DFT results

compound, symmetry, case, theory, remark, surface energy γ [J m-2]
(010) MoPd₅ surface, #65, 17.4 Å thick layer, MS-B86bl, doubtful: it includes the strain energy of another functional's geometry, 1.45
(112̄0) Ti₄AuC₂As surface, #187, 4.6 Å thick layer, DFT (r2SCAN), -, 2.11
(111) Ir₂Si surface, #225, 12.9 Å thick layer, r2SCAN+SOC, doubtful: it includes the strain energy of another functional's geometry, 2.30
(100) NbCoAl surface, #62, 12.1 Å thick layer, DFT (r2SCAN), -, 2.54
ZnGaNO, Pmc21, "(010) surface, 11.2 Å film", hybrid DFT (HSE06), -, 1.43
(010) Sr₂GaSbP surface, #11, 6.6 Å thick layer, hybrid DFT (HSE06), doubtful: it includes the strain energy of another functional's geometry, 0.56
(100) trirutile-type NiSb₂O₆ surface, -, 7.0 Å thick layer, hybrid DFT (HSE06), -, 1.33
BaAg4As2, P42/mnm, "(001) surface, 10.7 Å film", PET-MAD-S 1.6 (machine-learned potential), -, 0.74